α-cristobalite SiO2(101) with a single-silanol density of 4.9 nm⁻², band of the O-H stretch of weakly hydrogen-bonded OH bonded to Si (the higher in wavenumber of 2 such; one mode per cell) at the reacting site after the step Hf-O-H* + AlMe3 → Hf-O-AlMe2* + CH4 (earlier: HfCl4 binds at O-H and loses Cl as HCl, then H2O replaces the grafted group's Cl with OH, releasing HCl (three times)), 1.6 nm² cell
functional: rev-vdW-DF2
remark: the product may have lower forms
average length of the stretching bonds: 0.976 Å